First-principles data

We ran r²SCAN+rVV10 on the reaction O-H* + HfCpCl3 → O-HfCl3* + CpH (HfCpCl3 = trichloro(cyclopentadienyl)hafnium) at a full inhibitor layer of (dimethylamino)trimethylsilane (bound by SiMe3(NMe2) + H* → SiC3H9* + C2H7N; 2.8 per nm²) on amorphous SiO2 with 4.1 OH per nm² (1.45 nm² cell) (remark: one patch of a glass that a learned potential made; the slab has a lower form) and found that its length of the reacting H–C bond in the transition-state structure is 1.30 Å, its length of the reacting Hf–O bond in the transition-state structure is 2.17 Å, its length of the reacting O–H bond in the transition-state structure is 1.41 Å, its transition-state Hf···C separation, minimum of 5 reacting pairs is 2.51 Å and its r$_{TS}$(Hf–C), longest of 5 reacting contacts is 2.64 Å.

We ran r²SCAN+rVV10 on the reaction OH* + EtSH → SEt* + H2O (surface group's replacement) on hydroxylated In$_{2}$O$_{3}$ (bixbyite) (111), 3.4 bridging OH/nm^2 (surface supercell of 1.78 nm²) (remark: not checked against measurements; a barrierless path may exist; a higher saddle may lie on the way; the saddle covers only a later part of the step) and found that its E$_{a}$ from the start of the path is 0.26 eV, its transition state energy with respect to the isolated reactants is -1.04 eV, its E$_{a}$,rev (from adsorbed products) is 0.45 eV and its ΔE‡_overall, largest rise from any state to a subsequent one, desorption step included is 0.80 eV.

When oxygen interstitial defect in amorphous In-Ga-Zn oxide of metal composition In:Ga:Zn = 1:3:2 (settles as a peroxide anion when the defect charge is 0, O coordination 1.87 Å (Ga) and 2.07 Å (Zn), partner O coordination 2.19 and 2.25 Å (both In)) is calculated with DFT-HSE06 (remark: a learned potential made the glass; not checked against measurements, and a related check on crystals missed; a single hole may be bound too weakly; one site in one model), the effective electron–electron correlation energy U is -1.03 eV.

We ran optB88-vdW//rev-vdW-DF2 on adsorbed layer of F atoms on Si-terminated NiSi$_{2}$(111) (A = 1.15 nm²) (remark: not checked against measurements; the surface itself rearranges; may be far too high, as forms that rebuild the surface were set aside) and found that its E$_{f}$ per adsorbate at 10.4 nm⁻² (average, referenced to F$_{2}$(g)) is -3.98 eV, its E$_{f}$ per adsorbate at 13.0 nm⁻² (average, referenced to F$_{2}$(g)) is -3.93 eV, its E$_{f}$ per adsorbate at 16.5 nm⁻² (average, referenced to F$_{2}$(g)) is -3.89 eV, its E$_{f}$ per adsorbate at 17.4 nm⁻² (average, referenced to F$_{2}$(g)) is -3.86 eV and its E$_{f}$ per adsorbate at 18.2 nm⁻² (average, referenced to F$_{2}$(g)) is -3.87 eV.

When an O atom (of a hydroxyl; neighbours Ga at 1.89 Å (which has 4 O), Zn at 2.15 Å (5 O); H at 0.967 Å; 0.97 Å from the defect) at interstitial H (charge +1; as a hydroxyl; nearest metals Ga at 2.3 Å, Zn at 2.6 Å, Ga at 2.9 Å, In at 3.1 Å and Ga at 3.2 Å) in amorphous In-Ga-Zn oxide (In:Ga:Zn = 2:2:1) (1 eV broadening, energy scale calibrated to ZnO's measured peak) is calculated with r²SCAN with a full core hole (remark: not checked against measurements; a learned potential made the glass; includes a lasting rearrangement of the glass), the oxygen K-edge photoabsorption cross section at peak 1 of 2 is 1.47 Mb and the σ$_{abs}$ at O K-edge peak 2 of 2 is 0.83 Mb.

We ran PBE0-D3(BJ)/SMD//B3LYP-D4 with no outer waters on the formation of [Fe(C$_{6}$H$_{4}$O$_{2}$)$_{2}$(H$_{2}$O)$_{2}$]⁻ from [Fe(C$_{6}$H$_{4}$O$_{2}$)(H$_{2}$O)$_{4}$]⁺ and C$_{6}$H$_{4}$O$_{2}$²⁻ in aqueous solution with release of 2 H$_{2}$O (ligand, in any protonation state: catecholate) (remark: the same calculation in ωB97M-V/SMD missed its lab check; the method's mean absolute error on like measurements is 8.8 log units; a ligand is largely a radical, so the oxidation state is only formal) and found that its log10 of the stability constant at 25 °C is 28.8.

We ran rev-vdW-DF2 with HSE06 band edges on Zn$_{\mathrm{Y}}$ in trigonal YOF (using elemental reference phases for the atomic chemical potentials) (remark: not checked against measurements) and found that its defect formation energy at mid-gap is 6.52 eV and its lowest-formation-energy charge state at midgap is -1 e.

When an O atom (bonded to 1 In, 1 Ga and 1 Zn at 1.82 to 2.08 Å) in amorphous In-Ga-Zn-O (In:Ga:Zn = 1:3:6) (sample 2, generated by quenching, no defect introduced) is calculated with LAK on r²SCAN geometries (remark: such values missed their lab check; a learned potential made the glass), the ¹⁷O C_Q is 4.95 MHz.